Task: estimate the the bands' velocities (r2SCAN, with PBEsol's spin-orbit correction) result for CuSbSe [Pmn2<sub>1</sub>].
Answer: Drude plasma energy at the r2SCAN level, with any correction for the spin-orbit interaction 3.85 eV

Q: What does the bands' velocities (r2SCAN, with PBEsol's spin-orbit correction) give for Hf<sub>3</sub>BeBN<sub>2</sub> [R3m] (spin-orbit: if heavy)?
A: The Drude plasma energy at the r2SCAN level, with any correction for the spin-orbit interaction is 5.10 eV.